Computed values

r2SCAN run on scandium monotelluride (ScTe) (space group P63/mmc), tellurium-site boron (site 2 of 2), 1 in every 16 substituted (remark: doubtful) finished: substitutional energy = 2.12 eV
HSE06 run on MnCoTe2 (manganese cobalt telluride) (space group P-4m2), sheet, 1 monolayer finished: density of states within about 0.2 eV of the Fermi energy = 0.172 states/eV per atom, maximum local spin moment = 4.134 μB
HSE12s run on CsZnBr3 (cesium zinc bromide) (space group C2/m) finished: calculated VBM–CBM gap = 5.18 eV
HSE06 run on B2 ruthenium monoaluminide finished: density of states within about 0.4 eV of the Fermi energy = 0.589 states/eV per atom
PET-OMat-S (machine-learned potential) run on tin monoarsenide (SnAs) (space group I4mm) finished: average volume per atom = 25.8 Å3/atom
MACE-MPA-0 (machine-learned potential) run on HfZr4Zn5 (space group P4/mmm), (110) surface, 7.0 Å film finished: E_surf = 1.67 J/m²
r2SCAN run on B20 RuGe (space group P213), ruthenium-site lithium, 1 in every 16 substituted finished: substitutional energy = -0.38 eV
r2SCAN run on BaCuAs (space group I41md) (remark: doubtful: the gap is so narrow that the bands may be inverted) finished: CBM effective mass = 0.10 m_e